Calculated properties

formula  space group  system  functional  remark  result
monoclinic HfO<sub>2</sub>  No. 14  copper interstitial neighboring a barium atom occupying a hafnium lattice site, charge -1  r2SCAN meta-GGA  -  Bader partial charge q on one oxygen atom lying 3.8 Å from the defect center -1.36 e; Bader partial charge q on one oxygen atom lying 3.9 Å from the defect center -1.33 e; Bader partial charge q on one oxygen atom lying 4.3 Å from the defect center -1.34 e; Bader partial charge q on one oxygen atom lying 5.7 Å from the defect center -1.29 e
interstitial Ga in a-SiCN:H with 21 at.% H  -  charge 0, mean over cells' lowest sites  r2SCAN meta-GGA  not checked against measurements; the glass is a bond-switching model; the guest binds to a flaw of the glass in some cells; the glass settled further in some cells  incorporation energy with respect to bulk Ga 0.89 eV; E<sub>sol</sub> (ref. free Ga atom) -1.95 eV
In-Ga-O in the amorphous phase (In:Ga at. ratio 1:5)  -  Ga atom (bonded to 4 O; 3.32 Å from the defect) at an O vacancy holding one H (charge -1; as H on metal; the missing O was bonded to 1 In and 2 Ga; nearest metals Ga at 1.8 Å, In at 2.1 Å, Ga at 2.1 Å, Ga at 3.4 Å and Ga at 3.6 Å)  LAK on r2SCAN geometries  such values missed their lab check; a learned potential made the glass; metals trap two of the electrons, and in HSE06 such forms are almost never as stable as charge +1  NQCC C_Q for Ga-71 -17.1 MHz
Si-doped Zn<sub>2</sub>SnO<sub>4</sub> (P<sub>4122</sub>) with 6.25% of the Sn sites substituted (7.7×10²⁰ cm⁻³)  -  periodic array of neutral dopants, at the undoped r2SCAN lattice, no spin-orbit coupling  TASK on r2SCAN geometries  not checked against measurements  doped-to-undoped conduction band velocity ratio at the filling level for one electron per dopant, corrected for supercell band folding 0.99; conduction-band spectral weight after unfolding, at the energy one electron per impurity atom would reach 98 %; Si character of the conduction band at the Fermi level corresponding to one electron per dopant 0.3 %; percentage contribution of the replaced atom to the undoped conduction band, at the level it would fill to if each dopant gave one electron 1.5 %
Ga-Zn-O in the amorphous phase (Ga:Zn at. ratio 5:1)  -  O atom (neighbours Ga at 1.86 Å (which has 5 O), Ga at 1.87 Å (5 O), Ga at 2.06 Å (5 O), Zn at 2.43 Å (5 O)), defect-free, quenched sample 5  HSE06 ΔSCF on r2SCAN geometries  not checked against measurements; a learned potential made the glass  O 1s chemical shift in binding energy, referenced to the average of all O sites in the defect-free film -0.25 eV
SnSSe (Se-Sn-S from the bottom) on SnS<sub>2</sub> bilayer sliding from AbC AcB to AbC BaC stacking  -  sites lettered from the bottom, anions in capitals, strained to a common lattice  DFT-LDA  not checked against measurements; the LDA lacks long-range dispersion  E<sub>b</sub> (AbC AcB stacking) 11.86 meV Å⁻²
Al<sub>3</sub>V  No. 139  aluminum vacancy neighboring the oxygen interstitial, vacancy on the 4d Al site, D022 structure  r2SCAN meta-GGA  it's magnetic in only some functionals  ΔV<sub>rel</sub>, 256-site supercell 3.4 Å³; minimum interatomic distance between the defect atom and Al 1.87 angstrom; d(O–vac) 1.97 angstrom
gaseous LaPhCl2  -  name: dichloro(phenyl)lanthanum  ωB97X-D3(BJ)  -  zero-point energy 2.496 eV
zinc blende polymorph of Zn<sub>0.67</sub>Mg<sub>0.33</sub>O with an anion-site Se fraction of 2.08%  -  stress-free, one quasi-random Zn32Mg16O47Se cell  DFT-LDA  not checked against measurements  energy relative to the wurtzite phase 21.9 meV per formula unit
dangling bond of N3≡Ga• type near the GaN(0001)/HfO<sub>2</sub> interface  -  0.7 Å into the GaN from interface 1, the Ga face, (0001), of GaN against HfO2, total charge 0, reaction: Ga• + NH3 → Ga-NH2 + H  HISS  one path at one site in one model; the released atom ends up bonded, not free; the path may cross electronic states; an end point may not be fully relaxed; may include a change elsewhere in the stack; more than one step, with one saddle converged; not checked against measurements  saddle-point energy relative to the neutral dangling bond and NH<sub>3</sub> at infinite separation 1.01 eV
β-Si<sub>3</sub>N<sub>4</sub>  -  germanium atom occupying a silicon lattice site neighboring a carbon atom occupying a silicon lattice site, net spin 0 μB at charge 0 and 1 μB at charge -1, in a metastable form at charge 0  DD-r2SCAN  -  (-/0) level relative to the valence band maximum 4.44 eV; (-/0) level's depth below the conduction band minimum 2.51 eV
diamond (C)  -  beryllium at a substitutional site neighboring aluminum at a substitutional site, in its lowest form at each charge  HSE06 hybrid DFT  -  (-/0) level relative to the valence band maximum 1.28 eV; pressure coefficient of the (0/-1) transition level relative to the valence band maximum 3 meV/GPa; d(E<sub>C</sub> − E<sub>T</sub>)/dp, 0/-1 level 2 meV/GPa
interstitial O in amorphous InGaZnO4 of low density (5.53 g/cm³)  -  at a site where it rests at charge 0 as a peroxide ion, with O bonded to Zn at 2.00 Å, Ga at 2.05 Å, In at 2.38 Å, and O bonded to Zn at 1.97 Å, Zn at 2.11 Å  r2SCAN meta-GGA  a learned potential made the glass; not checked against measurements, and a related check on crystals missed; a single hole may be bound too weakly; one site in one model; includes a lasting rearrangement of the glass  (-/0) level's depth below the conduction band minimum 1.32 eV; (2-/-) level's depth below the conduction band minimum 0.57 eV; (-/0) level relative to the valence band maximum 0.13 eV; (2-/-) level relative to the valence band maximum 0.89 eV
Pca2_1 ZrO<sub>2</sub> (010) slab in vacuum (6 cation layers)  -  polar axis c, with 3 H2O taken up on each face per 27 Å² cell  HSE06 on r2SCAN+rVV10 geometries  the same calculation in r2SCAN+rVV10 missed its lab check; the bare film is only metastable  ΔE<sub>ads</sub> per H<sub>2</sub>O vs. the bare slab (exothermic if negative) -1.158 eV
ZrO<sub>2</sub> in the polar orthorhombic Pca2_1 structure with N substituted on 1.56% and Cl on 1.56% of the anion sites  -  stress-free, Zr32O62NCl cell, uniform polarization reversal with oxygen crossing the cation planes, through Pbcm  r2SCAN+rVV10  -  average anion displacement relative to the cations 0.685 angstrom; mean effective charge of an anion over its switching displacement -2.01 e
gas-phase reaction Pt(CH<sub>2</sub>CHCH<sub>2</sub>)<sub>2</sub> + SiH<sub>3</sub>N(CH<sub>3</sub>)<sub>2</sub> → Pt(CH<sub>2</sub>CHCH<sub>2</sub>)(N(CH<sub>3</sub>)<sub>2</sub>) + SiH<sub>3</sub>CH<sub>2</sub>CHCH<sub>2</sub>  -  -  transition-state theory with Eckart tunneling on PBE0-D3(BJ)//ωB97X-D3(BJ)  not checked against measurements  decadic logarithm of the reaction rate constant in cm³ per molecule per second at 100 °C in the high-pressure limit -29.2; decadic logarithm of the reaction rate constant in cm³ per molecule per second at 200 °C in the high-pressure limit -26.5; decadic logarithm of the reaction rate constant in cm³ per molecule per second at 300 °C in the high-pressure limit -24.7; decadic logarithm of the reaction rate constant in cm³ per molecule per second at 400 °C in the high-pressure limit -23.5
In-Zn-O in the amorphous phase (In:Zn at. ratio 1:3)  -  Zn atom (bonded to 4 O at 1.95 to 2.03 Å), defect-free, quenched sample 5  LAK on r2SCAN geometries  such values missed their lab check; a learned potential made the glass; the sign means little, as η is near 1  ⁶⁷Zn NMR quadrupolar coupling parameter C_Q 13.8 MHz
(100) facet of HfF<sub>4</sub>  -  ligand transfer F* + Zn(C2H5)2 → C2H5* + ZnF(C2H5), which hands C2H5 to a top Hf atom (originally bonded to 6 F), 1.52 nm² cell  r2SCAN+rVV10  -  q<sub>Bader</sub>(Hf, reacting atom) at the TS 2.81 e; q<sub>Bader</sub>(F, reacting atom) at the TS -0.74 e; q<sub>Bader</sub>(Zn, reacting atom) at the TS 1.05 e; q<sub>Bader</sub>(C, reacting atom) at the TS -0.53 e
4H-SiC  No. 186  phosphorus atom occupying a carbon lattice site neighboring an aluminum atom occupying a silicon lattice site, 4H polytype, charge 0, on the C site with 4 Si at 1.89 Å and the Si site with 4 C at 1.88 to 1.89 Å, atom: C with 3 Si at 1.85 Å and 1 Al at 1.94 Å, 1.9 Å from the defect  r2SCAN meta-GGA  -  net Bader charge on C in the ground state -2.79 e; change in C Bader charge relative to the perfect crystal -0.06 e
a single Zr adatom on bare anatase TiO2(101)  -  -  rev-vdW-DF2  the same calculation in r2SCAN+rVV10 missed its lab check on barriers; the adatom is metastable, as it's lower once it enters or rearranges the surface  activation energy for adatom hopping along the easiest direction 1.743 eV
MFM capacitor at 0 V (ferroelectric: tetragonal P4mm KNbO<sub>3</sub> (001), both electrodes: Ag (001))  -  17 cation planes thick, ending in NbO2, fcc Ag strained to fit the film, started as one domain, polarity named as it started  TASK on r2SCAN+rVV10 geometries  the same calculation in HSE06 missed its lab check; the film split into two opposed domains, so its polarization and field are only means; sensitive to the k-mesh; carriers spilled into the film in r2SCAN+rVV10, so barriers and fields reflect a pinned band edge, not the interface; rough, as the potential in the film isn't linear  electron barrier height for polarization directed away from the interface -0.45 eV; Schottky barrier for electrons Φ<sub>Bn</sub> (P toward the contact) -0.40 eV; φ<sub>Bp</sub> at the interface where P points from the electrode into the film 2.85 eV; p-type Schottky barrier with polarisation pointing towards the interface 2.80 eV
MgZnSe<sub>2</sub>  No. 115  phosphorus interstitial, an ordered alloy  HSE06 hybrid DFT  a lower state may be missing; a charge may not be stable; this method missed its lab check on levels  E<sub>ZPL</sub> (hole capture, initial charge 0) 1.54 eV; structural relaxation energy after a defect of charge 0 captures a hole 1.45 eV
tetragonal GeO<sub>2</sub>  -  osmium atom occupying a germanium lattice site, in its lowest form at each charge  HSE06 hybrid DFT  not checked against measurements  V<sub>rel</sub> (q = 0) 5.0 Å³
(101) face of alpha-cristobalite SiO<sub>2</sub> with 2.4 O-bound trimethylsilyl groups and 2.4 OH groups per square nanometre  -  O atom (in CH2O; bonded to C, and to Si of the surface; accepting an H bond from O) of reacted HCHO (turned into C2H5O (with CH3 from the slab, on Si)), coverage 0.61 per nm²  HSE06 ΔSCF on r2SCAN+rVV10 geometries  not checked against measurements; one of several forms of this termination; other products may be lower  O 1s BE shift (reference: O attached to C in HCHO vapor) -2.29 eV